Task: estimate the r2SCAN shifted to the HSE06 gap result for K$_{3}$LuV$_{2}$O$_{8}$ (#11).
Answer: E$_{onset}$ (direct absorption, α = 1/μm) 5.24 eV, calculated energy difference ΔE (absorption onset minus band gap) 0.07 eV, E$_{onset}$ (direct absorption, α = 10/μm) 5.31 eV, absorption coefficient at 589 nm from direct transitions 0.00 per μm and ideal solar conversion efficiency of a 0.5 micron thick PV cell without phonon-assisted absorption 0.0 %

Q: What does r2SCAN+rVV10 shifted to the HSE06 gap give for Na$_{2}$CdPdCl$_{6}$ (#1)?
A: The E$_{onset}$ (direct absorption, α = 1/μm) is 2.81 eV, the calculated energy difference ΔE (absorption onset minus band gap) is 0.14 eV, the E$_{onset}$ (direct absorption, α = 10/μm) is 2.88 eV, the absorption coefficient at 589 nm from direct transitions is 0.00 per μm and the ideal solar conversion efficiency of a 0.5 micron thick PV cell without phonon-assisted absorption is 5.5 %.